At the LDA level, CsH (Pm-3m) (+3% biaxial strain in the (111) plane) shows a directionally averaged hole effective mass (harmonic mean) of 0.366 mₑ, a strain energy of 4.150 meV per atom and an average of the two in-plane principal stresses (tension taken as positive) of 0.979 GPa. According to PBEsol, ZnMn2SnO6 (#146) (no spin) has a computed band-gap energy of 0.00 eV. According to r2SCAN, InMoN2 (#25) has a mass per unit volume of 6.929 g cm⁻³, a mean NN distance of 2.176 Å, a length of lattice vector a of 2.741 Å, a b of 2.961 Å, a unit-cell parameter c of 7.051 Å and a ⟨d_NN⟩ (In site, 6-fold coordination) of 2.571 Å. At the SevenNet-l3i5 (machine-learned potential) level, CaPdBN (P4/nmm) (+3% biaxial strain in the (110) plane, other dimensions held) shows a strain energy of 18.37 meV per atom and an average of the two in-plane principal stresses (tension taken as positive) of 6.629 GPa. At the HSE06 level, BaMgIn3 (#119) shows a computed band-gap energy of 0.00 eV. According to r2SCAN, Mn4ZnGaC2 (#187) has a length of lattice vector a of 2.875 Å, a unit-cell parameter c of 12.67 Å, a mass per unit volume of 6.940 g cm⁻³ and a mean NN distance of 2.150 Å. At the HLE16 level, Al2TeO6 (#162) shows an average electron effective mass of 0.36 mₑ. At the PBEsol level, MgGa2GeO6 (#148) shows a ΔE_f of -2.07 eV atom⁻¹. At the M06 level, LaSc3As4Se4 (#6) (+2.25% biaxial strain in the (010) plane) shows a computed direct gap E_g,dir of 1.807 eV. At the HSE06 level, In2STe2 (#44) shows a computed direct gap E_g,dir of 1.900 eV. According to r2SCAN, Ta3Ti3WIr5 (#35) (at 10 GPa) has an average volume per atom of 15.0 Å³/atom. At the r2SCAN level, Cs2FeBrF6 (#139) (spins alternating (001) planes) shows a net magnetization of 0.00 μB/atom.